Calculated properties

crystal  case  functional  remark  result
Hf<sub>0.5</sub>Zr<sub>0.5</sub>O<sub>2</sub> (Pca2₁) doped with Si at 6.25% of the cation sublattice  (111) film at 0% biaxial strain, one quasi-random Hf15Zr15Si2O64 cell, uniform polarization reversal with oxygen crossing the cation planes, through Pbcm  GGA-PBEsol  the same calculation in r2SCAN+rVV10 missed its lab check; real films switch at far lower fields  intrinsic coercive field from the path's steepest slope (forward) 18.0 MV/cm; intrinsic coercive field from the path's steepest slope (backward) 19.7 MV/cm
gaseous Sr(OH)2  name: dihydroxostrontium  ωB97M-V without VV10//ωB97X-D3(BJ)  not checked against measurements  mean static electronic polarizability 5.93 Å³
second transition state in the aqueous oxidation of the Si-As bond of Si(OH)3-AsH2 (a cluster model of arsenic-doped silicon) by HO2⁻  3 further explicit waters, etchant at 1 mol/L, multistep oxidation; at this point: As-O forms, Si-As breaks, O-O breaks and H transfer  ωB97M-V/SMD//B3LYP-D4  -  Si-As Wiberg bond order (bond to the leaving group) 0.53; intrinsic atomic orbital charge on the central Si 1.71 e; intrinsic atomic orbital charge on the leaving As -0.32 e
an isolated pair of neutral P and Ti atoms  lowest electronic state found, relative to the separate atoms  scalar-relativistic r²SCAN  not checked against measurements  interaction energy (0.15 Å apart) 11367.7 eV; interaction energy (0.2 Å apart) 6512.0 eV; interaction energy (0.25 Å apart) 4147.4 eV; interaction energy (0.3 Å apart) 2821.2 eV; interaction energy (0.35 Å apart) 1925.6 eV; interaction energy (0.4 Å apart) 1353.0 eV
the gas-phase dissociation InH2(NMe2)⁻ → InH2 + NMe2⁻  -  ωB97M-V//ωB97X-D3(BJ)  not checked against measurements  dissociation energy at 0 K 2.66 eV
free pair of neutral helium and ruthenium atoms  lowest electronic state found, relative to the separate atoms  scalar-relativistic CCSD(T)  not checked against measurements  interaction energy (1.4 Å apart) 2.381 eV; interaction energy (1.5 Å apart) 1.686 eV; interaction energy (1.6 Å apart) 1.317 eV; interaction energy (1.8 Å apart) 0.763 eV; interaction energy (2 Å apart) 0.483 eV; interaction energy (2.2 Å apart) 0.304 eV
amorphous Al2O3 with 7.2 OH per nm²  reaction [C5H7O2]* + Mo(NMe2)4 → NMe2* + [C5H7O2]Mo(NMe2)3* (Mo(NMe2)4 = tetrakis(dimethylamido)molybdenum) at a full inhibitor layer of acetylacetone (enol) (bound by Hacac + OH* → C5H7O2* + H2O; 3.6 per nm²), less one molecule per cell,, 1.11 nm² cell  r²SCAN+rVV10  an unconfirmed saddle; one patch of a glass that a learned potential made; the slab has a lower form  Bader charge of the reacting Al atom at the transition state 2.60 e; Bader charge of the reacting O atom at the transition state -1.33 e; Bader charge of the reacting Mo atom at the transition state 1.84 e; Bader charge of the reacting N atom at the transition state -1.18 e
dissociative ionization of gas-phase AsO<sub>2</sub>F by electron impact to give AsOF⁺ + O + 2e⁻  -  ωB97M-V//ωB97X-D3(BJ)  not checked against measurements; unsure, as CCSD(T) disagrees  thermochemical threshold energy at 0 K 13.72 eV